Computed values

compound	space group	method	theoretical smallest direct gap [eV]
orthorhombic Cd₂HgSe₃	Imm2	M05-2X	3.071
Ba2LaNbO6	C2/m	HSE06	4.730